Computed values

the gas-phase dissociative electron attachment e⁻ + Mo(NtBu)Cl → Mo(NtBu)⁻ + Cl was studied in B2GP-PLYP-D3(BJ)//ωB97X-D3(BJ) (remark: not checked against measurements; spin-contaminated), where its thermochemical threshold Eth(0 K) equals 4.43 eV.
The reaction Si-N + HF → Si-F + H-N of one molecule with one Si-N bond in hydrogenated amorphous silicon nitride (SiN:H) with 20% H (modelled as Si44N62H26) (at one 1.8 Å bond picked as typical, with the attacked Si bonded to 4 N, and the leaving N to 3 Si at angles of 113° and 140° to the bond) was studied in PBE0-D3(BJ) on r2SCAN+rVV10 geometries (remark: the glass is a bond-switching model; the attacked bond doesn't fully break), where its computed Γ-point band gap of the product supercell equals 5.96 eV.
Within scalar-relativistic r2SCAN, a single gas-phase pair of neutral Li and Sr atoms (zero of energy at infinitely separated atoms, lowest electronic state obtained) (remark: not checked against measurements) is found to have a potential energy of interaction with the atoms 2.4 Å apart of 0.766 eV, a potential energy of interaction with the atoms 2.6 Å apart of 0.435 eV, a potential energy of interaction with the atoms 2.8 Å apart of 0.089 eV and a potential energy of interaction with the atoms 3 Å apart of -0.179 eV.
Within DD-PBE0, interstitial O in amorphous In-Ga oxide (In:Ga = 1:5) (at a site where it rests at charge 0 as a peroxide ion, with O bonded to Ga at 1.88 Å, In at 2.13 Å, and O bonded to Ga at 1.86 Å) (remark: a learned potential made the glass; not checked against measurements, and a related check on crystals missed; a single hole may be bound too weakly; one site in one model; includes a lasting rearrangement of the glass) is found to have a correlation energy U of -0.78 eV.
Within B3LYP-D4/C-PCM with no outer waters, [Co(H2PO4)(H2O)5]²⁺ in aqueous solution (octahedral, singlet, ligand bound by 1 phosphoryl O, protonated at phosphoryl O ×2; ligand, in any protonation state: phosphate) is found to have an O-H bond distance (most positive H) of 0.976 Å, a vibrational ZPE of 447.1 kJ/mol and a coordination number of Co of 6.
CH3OH(ads) → CH3O(ads) + H(ads) on IrAl(110) with mixed Al/Ir termination was studied in harmonic transition-state theory on optB88-vdW//rev-vdW-DF2 (remark: the same calculation in rev-vdW-DF2 missed its lab check on barriers), where its log10 of the rate constant of the forward reaction in s⁻¹ at 200 °C equals 9.6, its log10 of the rate constant of the forward reaction in s⁻¹ at 300 °C equals 10.2, its log10 of the rate constant of the forward reaction in s⁻¹ at 400 °C equals 10.6, its common logarithm of the rate constant of the back reaction in s⁻¹ per site, at 300 °C and unit coverages equals 3.3 and its common logarithm of the reaction probability per molecule striking the surface from the gas at 300 °C equals -0.1.
Cu self-diffusion along the Σ19 (331)[1-10] symmetric tilt grain boundary in fcc Cu was studied in r2SCAN (remark: this method missed its lab check), where its activation energy Q for diffusion parallel to [1-10], incl. any defect formation equals 1.12 eV, its activation energy Q for diffusion parallel to [11-6], incl. any defect formation equals 1.19 eV and its minimum activation energy over directions, referenced to bulk diffusion equals -0.84 eV.
Ga on S's site in free-standing monolayer GaS was studied in rev-vdW-DF2 (remark: not checked against measurements), where its E_f (q = 0) vs. solid Ga and α-S equals 3.58 eV, its defect formation energy in the neutral charge state, Ga-rich limit equals 2.30 eV and its defect formation energy in the neutral charge state, S-rich limit equals 4.86 eV.